DFT results

Compound, Space group, System, Functional, Remark, Result
cubic BaSnO₃, -, (211) surface, r2SCAN, -, surface energy 1.4 J/m^2
P16 Sb16 Sn16 Zn15 Zr1, P1, -, r²SCAN+rVV10, -, E_f -0.1 eV per atom
hafnium nickel antimonide Hf₆NiSb₂, P6̄2m, -, r2SCAN, -, net magnetic moment μ 0.0 μB per atom
Ge2 S1 Se1, P2₁/m, Hᵢ defect, the study of a defect in DD-RSH-CAM (on r²SCAN+rVV10's structures), -, "DD-RSH-CAM acceptor ionisation energy of the defect, measured from the valence band edge 0.82 eV; deepest defect level from the nearest band edge (DD-RSH-CAM) 0.68 eV; interstitial H donor level below the CBM (DD-RSH-CAM) 0.68 eV"
potassium aluminum telluride KAlTe₂, I4/mcm, -, "the study of doping limits (r²SCAN, against HSE06's band edges)", -, n-type doping limit (E_CBM − E_F) 0.66 eV
Ag1 S1 Sb1, Pnma, spin polarization neglected, r²SCAN+rVV10, -, V/N 27 Å3/atom
LiNbO3-type MnTiO₃, -, (112̄0) surface, r²SCAN+U, with the H2O split, H₂O adsorption energy (ΔE_ads) at a cationic metal or metalloid center -1.33 eV; ΔΔE_ads(H₂O − NH₃) at a metal/metalloid ion site -0.19 eV
Fe₅Ni intermetallic, Cmmm, (001) surface, r²SCAN+rVV10, -, surface energy 2.8 J/m^2